## amorphous-phase InGaZnO4, O atom (bonded to 1 Ga and 2 Zn at 1.82 to 1.98 Å), sample 5, generated by quenching, no defect introduced
r2SCAN with semicore states results
remark: such values missed their lab check; a learned potential made the glass
¹⁷O quadrupolar coupling constant C_Q: 5.23 MHz